Ca3MgC6 in Pm by HSE06 hybrid DFT (remark: doubtful: it includes the strain energy of another functional's geometry) => excess enthalpy over a mechanical mixture of Pnnm Mg2C3 and Pnnm Ca2C3 20.22 meV atom⁻¹